{"formula": "Rb2WO4", "sg": "C2/m, #12", "case": "tantalum-for-tungsten substitution (TaW)", "xc": "r2SCAN with HSE06 band edges", "remark": "further charges may be stable", "emission width at 300 K (electron capture at charge 0) [eV]": 0.58}
{"formula": "ordered Cd0.8Zn0.2Te", "sg": "R3m, #160", "case": "zinc monovacancy (VZn)", "xc": "r2SCAN+rVV10 with HSE06 band edges", "emission width at 300 K (electron capture at charge -1) [eV]": 0.32}
{"formula": "Ca4(CN2)N2", "sg": "Pnma, #62", "case": "calcium monovacancy (VCa), site 4c at 0.38 0.25 0.88", "xc": "r2SCAN with HSE06 band edges", "emission width at 300 K (electron capture at charge -1) [eV]": 0.44}
{"formula": "SrVO2(SeO3)F", "sg": "Pbca, #61", "case": "fluorine-on-oxygen antisite (F_O), site 8c at 0.05 0.02 0.37", "xc": "r2SCAN with HSE06 band edges", "emission width at 300 K (electron capture at charge +1) [eV]": 0.67}
{"formula": "Ca2Ge3O8", "sg": "C2/m", "case": "Li on Ca's site", "xc": "r2SCAN with HSE06 band edges", "remark": "further charges may be stable", "emission width at 300 K (electron capture at charge 0) [eV]": 0.74}
{"formula": "K2NiF4-type Ca2SiO4", "sg": "I4/mmm, #139", "case": "arsenic-for-silicon substitution (AsSi)", "xc": "r2SCAN with HSE06 band edges", "emission width at 300 K (hole capture at charge -1) [eV]": 0.81}
{"formula": "α-Bi2O2(SeO3)", "sg": "Aem2, #39", "case": "magnesium-for-bismuth substitution (MgBi), site 4c at 0.38 0.25 0.47", "xc": "r2SCAN+rVV10 with HSE06 band edges", "remark": "further charges may be stable", "emission width at 300 K (electron capture at charge 0) [eV]": 0.66}
{"formula": "epsilon-Bi2O3", "sg": "Pccn, #56", "case": "nitrogen-for-oxygen substitution (NO), site 8e at 0.13 0.06 0.83", "xc": "r2SCAN with HSE06 band edges", "emission width at 300 K (electron capture at charge 0) [eV]": 0.53}
{"formula": "Bi3(TeO6)(BO3)", "sg": "P63", "case": "Te on Bi's site", "xc": "r2SCAN with HSE06 band edges", "emission width at 300 K (hole capture at charge -3) [eV]": 0.54}
{"formula": "NaVO2F2", "sg": "P21", "case": "Mo on V's site", "xc": "r2SCAN with HSE06 band edges", "remark": "further charges may be stable; Its formation energy is below zero at every Fermi level, so either the crystal takes up this defect in bulk, or a competing phase that would limit it isn't listed", "emission width at 300 K (hole capture at charge 0) [eV]": 0.65}
{"formula": "LiSi2N3", "sg": "Cmc21, #36", "case": "praseodymium-for-lithium substitution (PrLi)", "xc": "r2SCAN with HSE06 band edges", "emission width at 300 K (hole capture at charge +1) [eV]": 0.61}
{"formula": "wurtzite GaN", "sg": "P63mc", "case": "Sr on Ga's site", "xc": "HSE06 hybrid DFT", "emission width at 300 K (electron capture at charge 0) [eV]": 0.50}
{"formula": "Ba3SrZn2W2O12", "sg": "R3m, #160", "case": "vanadium-for-zinc substitution, site 3a at 0 0 0.12", "xc": "r2SCAN with HSE06 band edges", "remark": "further charges may be stable", "emission width at 300 K (hole capture at charge +2) [eV]": 0.73}
{"formula": "beta-Li3TaO4", "sg": "C2/c", "case": "Mg on Li's site, site 8f at 0.04 0.1 0.13", "xc": "r2SCAN with HSE06 band edges", "remark": "further charges may be stable", "emission width at 300 K (hole capture at charge 0) [eV]": 0.78}
{"formula": "Mg4TeSe2S", "sg": "P-4m2", "case": "Tm on Mg's site, site 2g at 0 0.5 0.61", "xc": "r2SCAN+rVV10 with HSE06 band edges", "remark": "further charges may be stable", "emission width at 300 K (hole capture at charge 0) [eV]": 0.53}
{"formula": "MgSeO4", "sg": "Pnma, #62", "case": "native magnesium interstitial (Mg_i)", "xc": "r2SCAN with HSE06 band edges", "remark": "further charges may be stable", "emission width at 300 K (hole capture at charge +1) [eV]": 0.86}
{"formula": "ZrO2", "sg": "P42/nmc", "case": "interstitial Co", "xc": "r2SCAN with HSE06 band edges", "remark": "further charges may be stable", "emission width at 300 K (hole capture at charge +1) [eV]": 0.60}
{"formula": "ZnBe3Te4", "sg": "P-43m", "case": "Te on Zn's site", "xc": "r2SCAN with HSE06 band edges", "emission width at 300 K (hole capture at charge -1) [eV]": 0.48}
{"formula": "PdSO4", "sg": "C2/c, #15", "case": "chlorine-for-oxygen substitution (ClO), site 8f at 0.01 0.22 0.09", "xc": "r2SCAN with HSE06 band edges", "emission width at 300 K (hole capture at charge 0) [eV]": 0.52}
{"formula": "LiTaO2", "sg": "P63/mmc, #194", "case": "tantalum monovacancy (VTa)", "xc": "r2SCAN with HSE06 band edges", "emission width at 300 K (electron capture at charge -1) [eV]": 0.42}
{"formula": "Zn2SiO4-II", "case": "native oxygen interstitial (O_i)", "xc": "r2SCAN with HSE06 band edges", "remark": "further charges may be stable", "emission width at 300 K (hole capture at charge -2) [eV]": 0.57}
{"formula": "Sr2GaTaO6", "sg": "I4/m, #87", "case": "gallium-on-strontium antisite (GaSr)", "xc": "r2SCAN with HSE06 band edges", "emission width at 300 K (electron capture at charge 0) [eV]": 0.81}
{"formula": "2H-CuInO2", "case": "native indium interstitial (In_i)", "xc": "r2SCAN with HSE06 band edges", "remark": "further charges may be stable", "emission width at 300 K (electron capture at charge +2) [eV]": 0.30}
{"formula": "cation-ordered rock salt Li3NbO4", "case": "oxygen monovacancy (VO), site 24g at 0.12 0.12 0.64", "xc": "r2SCAN with HSE06 band edges", "remark": "further charges may be stable", "emission width at 300 K (hole capture at charge +1) [eV]": 0.73}